Simulation summary

r2SCAN+rVV10 predicts that the band of the bend of OH bonded to Si (the lower in wavenumber of 2 such; one mode per cell) at the reacting site after the step O-SiMe3* + SiH(NMe2)3 → O-SiH(NMe2)2* + SiMe3(NMe2) (earlier: SiMe3(NMe2) binds at O-H and loses NMe2 as HNMe2) on low-cristobalite SiO2(101) (single-silanol coverage: 4.9 nm⁻²) (cell area 1.6 nm²) (remark: such values missed their lab check in r2SCAN+rVV10; the product may have lower forms) has an ω_harm of 1029 1/cm.